First-principles data

The (101) surface plane of Ga₃Ti₅ (I4/mcm, tetragonal) (4.4 Å thin film) was studied in MACE-MPA-0 (machine-learned potential), where its γ_surf equals 1.7 J/m².
ZrRhAu (I4mm) was studied in PET-OMAD-S (machine-learned potential), where its lowest zone-center optical phonon frequency (negative if imaginary) equals 112.0 cm^-1.
Within DFT (r2SCAN), the (112̄0) surface plane of BaCu₂Ni (R3m, rhombohedral) (4.2 Å thin film) is found to have a vacuum work function of 3.3 eV.
Within DFT (r2SCAN), the (101) surface plane of Nb₄PdTa₅ (P4/mmm, tetragonal) (12.8 Å thin film) is found to have a γ_surf of 2.6 J/m².
Within MS-PBEl, Mn substituting for Si in chalcopyrite ZnSiP2 (I-42d) (1 in 10) is found to have a total spin magnetic moment of the cell of 3 Bohr magnetons and a highest spin moment of any atom of 3.284 Bohr magnetons.
The (001) surface of RbNaMgO2 (C2/c) (9.3 Å film) was studied in hybrid DFT (HSE06), where its ionization potential (IP) equals 4.2 eV.
Within DFT (r2SCAN), neutral V_Sc in Hf₃N₆Sc₂Y (C2/m, monoclinic) (36-atom cell, chemical potentials of the pure elements) (remark: doubtful) is found to have a defect formation energy of 3.4 eV.
Within TM, Si_P in AgIn₃P₂Se₂ (P4̄m2, tetragonal) (1 in every 8 substituted) (remark: doubtful: it includes the strain energy of another functional's geometry) is found to have a substitution energy E_sub of 1.4 eV.
As₂O₂S (C2, monoclinic) was studied in rev-vdW-DF2, where its mean S–neighbor distance (2 nearest neighbors) equals 2.301 angstrom.
A thin (100)-oriented layer of CGa₂La₂Ru₂ (around 13 Å in thickness, indices relative to the ordered structure's axes) was studied in WC, where its density of electronic states g(E) within roughly 0.2 eV on either side of the Fermi level equals 0.637 states/eV per atom.
Within DFT (r2SCAN), neutral Ge_Ca in BaCaGeS₄ (P2₁/m, monoclinic) (56-atom cell, chemical potentials of the pure elements) is found to have a defect formation energy of 4.8 eV.
Within TM, Z phase (CrNTa) (remark: doubtful: it includes the strain energy of another functional's geometry) is found to have a ΔE_f of -0.8 eV per atom.
Al₂Hf₃Zr (P3̄m1, trigonal) was studied in DFT (r2SCAN), where its ΔE_f equals -0.3 eV per atom.
PtSnTe (Pca2₁, orthorhombic) was studied in optB88-vdW, where its calculated energy gap equals 0.0 eV.
The (010) surface plane of CuMg₂ (Fddd, orthorhombic) (4.5 Å thin film) was studied in DFT (PBEsol), where its γ_surf equals 1.1 J/m².
Experimentally, SnO2 (P42/mnm) has an ionisation energy of 8.6 eV. The (001) surface plane of tin dioxide (SnO₂) (Pnma, orthorhombic) (11.3 Å thin film) was studied in r2SCAN+D3(BJ), where its ionization potential (IP) equals 8.5 eV.